Simulation summary

At the ωB97M-V//r²SCAN+rVV10 level, the reaction O-H* + MoO2Cl2 → O-MoO2Cl* + HCl at a full inhibitor layer of (3-aminopropyl)triethoxysilane (bound by APTES + H* → SiC7H18NO2* + C2H6O; 1.4 per nm²), less one molecule per cell, on non-crystalline SiO2 with 4.1 surface OH groups per square nanometer (1.45 nm² of surface per supercell) (remark: not checked against measurements; one patch of a glass that a learned potential made; the slab has a lower form) shows a TS energy relative to separated reactants of 0.00 eV, an Ea from the adsorbed state of 1.28 eV, a ΔE, separated reactants → adsorbed products of -0.65 eV and an energy of the separated products relative to the separated reactants of -0.36 eV. At the PBEsol on HSE06 geometries level, the lithium-nitrogen pair (Li_Zn–N_O) in InGaZnO4 (P2/m) (Ga and Zn ordered in rows, charge -1, spin 1/2, on the O site with 2 Ga and 2 Zn at a mean 2.03 Å, about Cs symmetry, nucleus: N with 2 Ga at 1.90 Å and 1 Zn at 1.96 Å, part of the defect and with the most spin) shows an isotropic hyperfine parameter A_iso of ¹⁴N of 25.9 MHz, a ¹⁴N anisotropic hyperfine constant b (A∥ = a + 2b) of 36.9 MHz, a quadrupolar coupling constant CQ for nitrogen-14 of 3.67 MHz and a net spin within the atom's Voronoi cell of 0.797 electrons. According to RPBE//r²SCAN+rVV10, the reaction O-H* + SiMe3(NEt2) → O-SiMe3* + HNEt2 (first ligand exchange) on hydroxylated monoclinic HfO2(-111) with 2.3×10¹⁴ cm⁻² terminal and 2.3×10¹⁴ cm⁻² bridging OH groups (slab model with a 1.31 nm² lateral cell) (remark: not checked against measurements) has an adsorption energy before reaction (negative if bound) of 0.52 eV, an overall reaction energy, from separated reactants to separated products of -0.33 eV, an energy of reaction from isolated reactants to isolated products, at the best site identified of -0.50 eV, a reaction energy from separated reactants to adsorbed products, before desorption of 0.78 eV and a desorption energy of the gaseous product of -1.11 eV.